formula & symmetry & case & method & distance between sodium and its closest atom in the bulk, charge +1 [Å] & Löwdin atomic charge on Na in the bulk (q = +1) [e] \\
\hline
SiC & P63mc & interstitial Na at the Si core of the basal 90° Shockley partial, 4H polytype, Burgers vector 1/3⟨1-100⟩, line along ⟨11-20⟩, glide plane (0001), core structure: glide set, with the double-period reconstruction, one defect per 12.3 Å of line & r2SCAN & 2.09 & 0.82 \\